Compound; Space group; Theory; Mean density of states in a window of roughly ±0.2 eV centred on E_F [states/eV per atom]
PtTiSi2; Pmn21; LDA; 0.418